{"formula": "BaVO3", "sg": "Pm-3m", "xc": "r2SCAN+rVV10", "volume [Å³/atom]": 12}